Compound & Symmetry & Case & Functional & Ionisation energy by HSE06 [eV] & Electron affinity by HSE06 [eV] \\
\hline
triclinic Hg$_{2}$CdO$_{2}$(SO$_{4}$) & No. 2 & (001) surface plane & HSE06, as a correction to r2SCAN+rVV10 & 7.20 & 4.12 \\